{"compound": "Co2 Cu1 Nb1", "space_group": "Fm3̄m, no. 225", "method": "r2SCAN", "calculated band gap E_g [eV]": 0.00}
{"compound": "rhombohedral boron nitride", "system": "at p = 1.5 GPa", "method": "rev-vdW-DF2", "min. optical phonon freq. at Γ (imag. as negative) [cm^-1]": 732.3, "lattice thermal conductivity at 300 K, averaged over x, y and z [W/(m·K)]": 279.6, "300 K lattice thermal conductivity (LTC) transverse to the c axis [W/(m·K)]": 413.0, "mean phonon thermal conductivity κ_ph at 300 K, excluding phonon-isotope scattering [W/(m·K)]": 330.8, "lab value": "BN (cubic, F-43m) at ambient pressure: thermal conductivity 740 W/(m K) (296 K); BN (hexagonal, P63/mmc) at ambient pressure: thermal conductivity 585 W/(m K) (in the basal plane, bulk, boron-10 isotopically enriched)"}
{"compound": "Nb1 Se1 Te3 W1", "space_group": "P3m1, no. 156", "method": "HSE06", "calculated band gap E_g [eV]": 0.00}
{"compound": "YCu3Zn2", "space_group": "Cmmm", "method": "r2SCAN", "ρ [g/cc]": 7.435, "mean nearest-neighbour (NN) spacing [Å]": 2.580, "cell parameter a [Å]": 5.095, "b [Å]": 8.720, "c-axis lattice parameter [Å]": 4.125, "mean distance between the zinc site and the 8 closest atoms [Å]": 2.538}
{"compound": "N6 Zn1", "space_group": "P2₁/c, no. 14", "system": "+1.5% strain along [010], no Poisson relaxation", "method": "PET-OMAD-S+D3(BJ) (machine-learned potential)", "remark": "without LO-TO splitting", "highest Γ-point phonon frequency [cm^-1]": 2276}
{"compound": "As5 Ga7 Sb2", "space_group": "I4̄m2, no. 119", "method": "HSE06", "calculated band gap E_g [eV]": 0.87}
{"compound": "tetragonal perovskite PTO", "system": "ε_biax = +3% in the (100) plane, all other strains zero", "method": "HISS", "calculated band gap E_g [eV]": 3.80}
{"compound": "As3 P1 Zr8", "space_group": "I4mm, no. 107", "method": "r2SCAN", "electronic DOS in a window of about ±0.4 eV centered on the Fermi energy [states/eV per atom]": 0.555, "highest Γ-point phonon frequency of the simulation cell [cm^-1]": 306.9, "alloy formation enthalpy from the P4/nmm parent compounds Zr₂As and Zr₂P [meV per atom]": 3.649}
{"compound": "Al3 Ga1 In1 N5", "space_group": "R3m, no. 160", "system": "+3% (0001) biaxial strain", "method": "PBEsol", "calculated band gap E_g [eV]": 1.31}
{"compound": "Al1 Ga1 Na2 S4", "space_group": "I4̄, no. 82", "method": "PET-OMAD-S (machine-learned potential)", "second-order elastic constant C44 [GPa]": 20.81, "ν_H": 0.327, "polycrystalline longitudinal sound velocity [km s⁻¹]": 4.579, "polycrystalline transverse sound velocity [km s⁻¹]": 2.324, "Debye characteristic temperature from elastic data [K]": 275.1}
{"compound": "Al4 As1 Bi1 Sb2", "space_group": "R3m, no. 160", "method": "mBEEF", "electron effective mass m* [m₀]": 0.11}
{"compound": "Al1 As1 Ga1 N1", "space_group": "R3m, no. 160", "system": "at the lattice parameters of GaAlNP", "method": "HSE06", "calculated band gap E_g [eV]": 0.00}
{"compound": "Mo1 Sc2 Zn1", "space_group": "P4/mmm, no. 123", "method": "MACE-MPA-0 (machine-learned potential)", "second-order elastic constant C44 [GPa]": 34.97, "ν_H": 0.393}
{"compound": "As2 Bi1 H3 Sr3 Zn3", "space_group": "R3, no. 146", "method": "HSE06", "ρ [g/cc]": 5.657, "mean nearest-neighbour (NN) spacing [Å]": 2.133, "cell parameter a [Å]": 7.492, "c-axis lattice parameter [Å]": 14.87, "average distance between Bi and its 3 nearest neighbours [Å]": 2.738, "average distance between As and its 3 nearest neighbours [Å]": 2.500}
{"compound": "Li1 Na2 S2 Se2 V1", "space_group": "P2, no. 3", "method": "r2SCAN", "electron effective mass m* [m₀]": 2.36}
{"compound": "Ag3 Sc2", "space_group": "I4/mmm, no. 139", "method": "r2SCAN", "electronic DOS in a window of about ±0.2 eV centered on the Fermi energy [states/eV per atom]": 0.620}
{"compound": "C3 Ge1 Si5 Sn3", "space_group": "Cm, no. 8", "method": "HISS+SOC", "volume [Å³/atom]": 17.8}
{"compound": "LiCd2InTe3Se", "space_group": "Cm", "method": "PBEsol", "volume [Å³/atom]": 31.5}
{"compound": "H4 Hf2 S3 Se1", "space_group": "Cm, no. 8", "method": "rVV10", "remark": "doubtful: the cell and its end members may not have kept one structure", "alloy formation enthalpy from the C2/m parent compounds HfH₂Se₂ and HfH₂S₂ [meV per atom]": 0.157}
{"compound": "Ag5 Co1", "space_group": "Cmmm, no. 65", "system": "at the lattice parameters of PtAg₅", "method": "HSEsol", "total magnetic moment per atom [μB/atom]": 0.34}
{"compound": "hexagonal lanthana", "system": "under +1.2% shear between [0001] and [112̄0]", "method": "WC", "calculated band gap E_g [eV]": 3.76, "lab value": "unstrained La2O3 (hexagonal, P-3m1): band gap 5.8 eV"}
{"compound": "Ca2 Mg1 O6 Te1", "space_group": "C2/m, no. 12", "method": "MACE-MPA-0+D3(BJ) (machine-learned potential)", "K_0 [GPa]": 139}
{"compound": "N1 Nb1 Ti1", "space_group": "P4/nmm, no. 129", "method": "r2SCAN", "ρ [g/cc]": 6.711, "mean nearest-neighbour (NN) spacing [Å]": 2.109, "cell parameter a [Å]": 2.944, "c-axis lattice parameter [Å]": 8.835, "avg. 1NN shell distance (Nb site) [Å]": 2.159}
{"compound": "C2 Hf1 Nb1 Ta1", "space_group": "Imm2, no. 44", "system": "-2% (001) biaxial strain", "method": "r2SCAN", "volume [Å³/atom]": 13.4}
{"compound": "SrAs2Se4", "space_group": "P1", "method": "MS-PBEl", "ΔH_f [eV/atom]": -0.64}
{"compound": "Br3 I3 K2 Li1 Sc1", "space_group": "Cm, no. 8", "method": "PET-OMat-S (machine-learned potential)", "volume [Å³/atom]": 34.7}
{"compound": "Ga2 Sn1 Te1", "space_group": "I4̄2d, no. 122", "method": "B1WC", "calculated E_g (direct) [eV]": 0.768}
{"compound": "Mo2 S5 Se1 Ti1", "space_group": "P3m1, no. 156", "method": "vdW-DF2", "volume [Å³/atom]": 20.9}
{"compound": "Al1 Ni6 Si1", "space_group": "P4/mmm, no. 123", "method": "optB88-vdW", "total magnetic moment per atom [μB/atom]": 0.10}
{"compound": "Cu2Sb-type MnAlGe", "space_group": "P4/nmm", "system": "-2% uniaxial strain along [001]", "method": "PBEsol+SOC", "total magnetic moment per atom [μB/atom]": 0.67, "lab value": "unstrained MnAlGe (Cu2Sb type, P4/nmm): saturation moment per atom 0.567 μB"}
{"compound": "Co1 In2 Ir3 Zr2", "space_group": "C222, no. 21", "system": "+3% (010) biaxial strain", "method": "r2SCAN", "remark": "without LO-TO splitting", "highest Γ-point phonon frequency [cm^-1]": 241}
{"compound": "W5Ru3", "space_group": "Pm", "method": "PBEsol", "ΔH_f [eV/atom]": 0.14}